[B2GP-PLYP-D3(BJ)//ωB97X-D3(BJ)] removal of OH from gaseous GaH(OH) to leave GaH (remark: not checked against measurements): bond dissociation energy (BDE) at 0 K = 2.97 eV
[HSE06 on r²SCAN geometries] amorphous InGaZnO4, Zn atom (bonded to 4 O; 3.24 Å from the defect) at an O vacancy holding one H (charge -1; as H on metal; the missing O was bonded to 2 Ga and 1 Zn; nearest metals Ga at 1.6 Å, Zn at 1.6 Å, Ga at 1.9 Å, Zn at 3.6 Å and Ga at 3.8 Å) (remark: such values missed their lab check; a learned potential made the glass; metals trap two of the electrons, and in HSE06 such forms are almost never as stable as charge +1; includes a lasting rearrangement of the glass): ⁶⁷Zn quadrupolar coupling constant C_Q = 30.5 MHz
[RPBE//r²SCAN+rVV10] clean InP(001)-(2×4) in the mixed-dimer model, reaction Ga(C2H5)3(g) → Ga(C2H5)2* + C2H5* (dissociative adsorption; Ga(C2H5)2 goes to the P atom and C2H5 to the In atom) at the two atoms of one dimer (bare In and bare P), lateral cell area of 2.77 nm² (remark: not checked against measurements): adsorption energy before reaction, E(adsorbed) − E(separated) = 0.01 eV, E_rxn (product vs. separated reactants) = -0.44 eV
[PBE0-D3(BJ)//ωB97X-D3(BJ)] gas-phase dissociative ionization e⁻ + C5Me5H → C10H15⁺ (SMILES [CH2]C1=C(C)C(C)C(C)=C1C) + H + 2 e⁻, parent molecule: pentamethylcyclopentadiene: reaction threshold energy from thermochemistry at 0 K = 10.16 eV
[r²SCAN with spin–orbit coupling] BaPdSi3 [I4mm], r²SCAN geometry: ρ₀λ product along a (constant mean free path approximation) = 13.1 ×10⁻¹⁶ Ω m², (ρ₀λ)_c, constant mean free path = 24.6 ×10⁻¹⁶ Ω m², ρ·λ (constant-MFP model, with ρ taken as 3/Tr σ) = 15.5 ×10⁻¹⁶ Ω m²
[r²SCAN] amorphous indium gallium zinc oxide with an atomic ratio of In:Ga:Zn = 1:1:4, Zn atom (bonded to 4 O; 3.08 Å from the defect) at an O vacancy holding two H (charge 0; as two H on metals; the missing O was bonded to 4 Zn; nearest metals Zn at 1.9 Å, Zn at 2.0 Å, Zn at 2.1 Å, Zn at 2.1 Å and Zn at 3.7 Å) (remark: such values missed their lab check; a learned potential made the glass; includes a lasting rearrangement of the glass): ⁶⁷Zn quadrupolar coupling constant C_Q = 14.4 MHz, η_Q = 0.33
[ωB97M-V//ωB97X-D3(BJ)] gas-phase DEA reaction IrClBr3 + e⁻ → IrClBr2 + Br⁻ (remark: not checked against measurements; a ground state's spin is unsure): reaction threshold energy from thermochemistry at 0 K = -1.61 eV
[r²SCAN+rVV10//rev-vdW-DF2] the reaction CHCHCHCCO* → CHCHCH* + CCO* on Cu(111) (remark: the same calculation in rev-vdW-DF2 missed its lab check): E_a from the adsorbed reactant = 0.78 eV
[r²SCAN-D4//ωB97X-D3(BJ)] the gas-phase dissociative ionization e⁻ + InMe3(NHMe2) → InMe2(NHMe2)⁺ + CH3 + 2 e⁻ (remark: not checked against measurements): reaction threshold energy from thermochemistry at 0 K = 7.56 eV
[rev-vdW-DF2] O adatom on the Mo(110) surface with an initial CO areal density of 10.7 nm⁻², lateral cell area: 1.12 nm² (remark: this method missed its lab check on clean surfaces): energy of formation from H2O(g) and H2(g) = -1.04 eV, adsorption energy difference from the bare surface (positive if weaker) = 0.79 eV
[PBE0-D3(BJ)//ωB97X-D3(BJ)] gas-phase ion-pair formation e⁻ + TiCp(OH)3 → TiCp(OH)2⁺ + OH⁻ + e⁻ (remark: not checked against measurements): reaction threshold energy from thermochemistry at 0 K = 9.02 eV
[CCSD(T)//PBE0-D3(BJ)] gas-phase reaction Hf(NMe2)4 + H2S → Hf(NMe2)3(SH) + HNMe2 (remark: not checked against measurements): reaction enthalpy at 298 K = -39.2 kJ mol⁻¹
[r²SCAN+rVV10] OH-terminated amorphous Al2O3 (7.2 OH nm⁻²), reaction C10H23OSi* + H* → C10H24OSi at a full inhibitor layer of (dimethylamino)dimethyl(octyl)silane (bound by SiMe2(nOct)(NMe2) + H* → SiC10H23* + C2H7N; 2.7 per nm²), slab cell with a surface area of 1.11 nm² (remark: this method missed its lab check on layers' densities and losses; one patch of a glass that a learned potential made; the slab has a lower form): reaction energy with products adsorbed = 0.27 eV, reaction energy ΔE, products fully separated = 1.93 eV, energy required to desorb the gaseous product = 1.67 eV
[ωB97X-D3(BJ)] gaseous MoCl3Br, name: bromotrichloromolybdenum: Mo partial atomic charge (Hirshfeld) = 0.58 e, Hirshfeld charge on each Cl atom = -0.15 e, Br partial atomic charge (Hirshfeld) = -0.12 e, Hirshfeld spin population on the Mo atom = 1.53, spin population (Hirshfeld) of each chlorine atom = 0.12, Hirshfeld spin population on the Br atom = 0.12
[ωB97X-D3(BJ)] gaseous MoOBr2⁺, doublet, cation of: dibromooxomolybdenum: Mo partial atomic charge (Hirshfeld) = 0.95 e, O partial atomic charge (Hirshfeld) = -0.16 e, Hirshfeld charge on each Br atom = 0.11 e, Hirshfeld spin population on the Mo atom = 0.91, Hirshfeld spin population on the O atom = -0.03, spin population (Hirshfeld) of each bromine atom = 0.06
[transition-state theory on ωB97M-V//r²SCAN+rVV10 with a CCSD(T) cluster correction] Si(100)-(2×1), with one H on each dimer atom, etch step (*O)(*Si)(*SiH)SiH + HCl(g) → (*O)(*Si)SiHCl + *SiH2 (HCl breaking the Si-Si dimer bond; O inserted in one of its back bonds), 1.18 nm² cell (remark: r2SCAN+rVV10 missed its lab check on barriers): base-10 logarithm of the forward rate per unoccupied site in s⁻¹, from the gas at 1 Torr, 25 °C = -22.1, base-10 logarithm of the forward rate per unoccupied site in s⁻¹, from the gas at 1 Torr, 250 °C = -11.2, base-10 logarithm of the forward rate per unoccupied site in s⁻¹, from the gas at 1 Torr, 600 °C = -5.3, log10 of the unimolecular rate constant in s⁻¹ at 25 °C, adsorbed state to transition state = -17.0, log10 of the unimolecular rate constant in s⁻¹ at 250 °C, adsorbed state to transition state = -4.3, log10 of the unimolecular rate constant in s⁻¹ at 600 °C, adsorbed state to transition state = 2.4
[rev-vdW-DF2] missing S atom in free-standing puckered monolayer SnS: most stable charge state for E_F at midgap = 0.00 e
[B2GP-PLYP-D3(BJ)//ωB97X-D3(BJ)] electron-induced dipolar dissociation of gaseous InI2 into I⁻ and InI⁺ (remark: not checked against measurements): reaction threshold energy from thermochemistry at 0 K = 6.83 eV
[a collision-limit estimate on PBE0-D3(BJ) with Lindemann falloff] gas-phase reaction Al(N(CH3)2)F2 → Al(CH3N)F2 + CH3 (remark: not checked against measurements): log10 of the upper-bound first-order rate constant (s⁻¹) at 300 °C under 100 Pa of N2 = -13.3
[B2GP-PLYP-D3(BJ)//ωB97X-D3(BJ)] dissociative ionization of gaseous GeH(NH2) into Ge(NH2) + H⁺ + 2 e⁻ by electron impact (remark: not checked against measurements): reaction threshold energy from thermochemistry at 0 K = 16.43 eV
[rev-vdW-DF2] clean GaN(10-10), ordered monolayer of the thiol C8H18S (R-SH → RS* + H*, R = octyl, H* on a surface anion), grafting density 3.04 molecules/nm², 1 per simulation cell: number of tail bonds in the gauche conformation = 0 per cell, average number of bonds between adsorbate and surface, N_b = 1 per molecule, S–Ga adsorption bond length (S of the molecule, Ga of the surface) = 2.25 angstrom
[PBEsol on r²SCAN geometries] amorphous HfO2 between TaN(001) electrodes with 4.8 more O per nm², model's 2 Ta atoms bonded to five N and three O in the electrode in a stack (remark: atoms' shifts narrowly missed their lab check; one small model of the interface; the stack has a lower, rebuilt form): mean initial-state Ta 4f binding energy shift relative to the electrode-interior average = 0.93 eV, lower end of the range of initial-state Ta 4f XPS shifts relative to the mean line within the electrode = 0.81 eV, max. initial-state Ta 4f BE shift vs. the mean BE inside the electrode = 1.04 eV
[GGA-PBEsol] zinc blende AlN co-doped with 4.17% Ca and 2.08% V on the cation sites, fully relaxed, single Al45Ca2VN48 SQS (remark: not checked against measurements): unit-cell dimension a = 4.413 angstrom
[r²SCAN] amorphous Ga-Zn mixed oxide with a molar Ga-to-Zn ratio of 1:2, O atom (bonded to 2 Ga and 1 Zn; 3.54 Å from the defect) at an O vacancy (charge +2; the missing O was bonded to 1 Ga and 2 Zn; nearest metals Zn at 2.1 Å, Ga at 2.5 Å, Zn at 2.5 Å, Ga at 2.6 Å and Ga at 3.7 Å) (remark: such values missed their lab check; a learned potential made the glass): ¹⁷O C_Q = 4.87 MHz, η_Q = 0.42